{"compound": "[Sn(C₆H₆O₇)(OH)₂(H₂O)₂] = [Sn(C₆H₅O₇)(OH)₂(H₂O)]⁻ + H₂O + H⁺ in water", "system": "ligand, in any protonation state: citrate", "method": "r2SCAN-D4/SMD//B3LYP-D4 with 12 explicit outer waters", "remark": "the same calculation in ωB97M-V/SMD missed its lab check; the method's mean absolute error on like measurements is 2.6 log units", "dissociation constant (pKa, 25 °C)": -1.1}
{"compound": "cubic gallium aluminum arsenide (Ga₇AlAs₈)", "space_group": "F-43m", "system": "P_Ga center, ordered compound, not a random alloy, Wyckoff site 4a, 4 × As at d_avg = 2.46 Å", "method": "DD-RSH-CAM", "remark": "spin-orbit coupling matters here, and is left out", "E(2+/+) - E_VBM [eV]": 0.75, "E_CBM - E(2+/+) [eV]": 0.96, "E(+/0) - E_VBM [eV]": 1.07, "E_CBM - E(+/0) [eV]": 0.64}
{"compound": "cubic intermetallic Al₃Sc", "space_group": "Pm-3m", "system": "substitutional Mo on the Sc sublattice at an anti-phase boundary on (111), shift vector (1/2)[1-10], taking its bulk site as zero", "method": "RPBE on rescaled r2SCAN geometries (VASP)", "remark": "not checked against measurements; the reference site may not be converged", "site energy at 1.2 Å from the fault center with 11 Al and 1 Sc neighbors [eV]": -0.720, "site energy at 3.5 Å from the fault center with 12 Al neighbors [eV]": -0.163}
{"compound": "RuCl₄* → RuCl₃* + Cl* step on Al-terminated RuAl(100) at a C₂H₅ precoverage of 4.7 nm⁻²", "system": "slab area 1.07 × 10⁻¹⁴ cm² per cell", "method": "RPBE//rev-vdW-DF2", "remark": "the barrier may be too high, as the path starts above the reactants' lowest state; the layer rearranges into a higher form than its reference, and a lower one may exist", "saddle-point energy with respect to the gaseous reactant [eV]": -1.53, "difference in gas-referenced transition-state energy between the covered and clean surfaces (covered − clean) [eV]": 3.50}
{"compound": "hydroxylated (111) surface of bixbyite-type Y₂O₃ with a bridging OH coverage of 3.1 nm⁻²", "system": "N atom (in C6H18N3Ti; bonded to 2 C and Ti) of the adsorbed product of the step O-H* + Ti(NMe2)4 → O-Ti(NMe2)3* + HNMe2, θ = 0.52 nm⁻²", "method": "r2SCAN ΔSCF on r2SCAN+rVV10 geometries", "remark": "not checked against measurements; the product may have lower forms", "ΔBE(N 1s) vs. N bonded to 2 C and Ti in Ti(NMe2)4(g) [eV]": -0.45, "initial-state part of the N 1s shift (relative to N bonded to 2 C and Ti in gaseous Ti(NMe2)4) [eV]": 0.22, "final-state (screening) part of the N 1s shift (relative to N bonded to 2 C and Ti in gaseous Ti(NMe2)4) [eV]": -0.67}
{"compound": "bare CoSi2(111), ending in a Si-Co-Si trilayer", "system": "ordered monolayer of the thiol C18H38S (R-SH → RS* + ½ H2, R = octadecyl), packing density 4.1 molecules/nm², 2 per supercell", "method": "optB88-vdW on rev-vdW-DF2 geometries", "remark": "this kind of calculation missed its lab check; such changes were mostly too negative; noisy by about 0.05 eV", "change in work function after coating (Δφ) [eV]": -1.80}
{"compound": "zinc-blende GaP", "space_group": "F-43m", "system": "P on Ga's site, net spin 0 μB at charge +2 and 1 μB at charge +1", "method": "HSE06", "remark": "such barriers missed their lab check, and real ones can be far lower", "ΔEb for hole capture, q = +1 (classical, from potential energy curves along the configuration coordinate) [eV]": 0.19, "activation barrier for capture of a hole at charge +1, Marcus model [eV]": 0.30}
{"compound": "AlSb (F-43m) with a substitutional germanium concentration of 1.1×10²¹ cm⁻³ (6.25% of the aluminum sublattice)", "system": "periodic impurity array (q = 0), undoped r2SCAN+rVV10 latt. params., w/o SOC", "method": "TASK on r2SCAN geometries", "remark": "not checked against measurements", "ΔE on doping of the lowest split CBM level (minority spin) [eV]": -0.541, "spectral weight of the lowest minority-spin CBM-derived level [%]": 16, "doping-induced conduction-band-edge shift ΔEc for the second-lowest split component (minority spin) [eV]": 0.040, "CBM spectral weight in the second lowest of its split levels (minority spin) [%]": 80}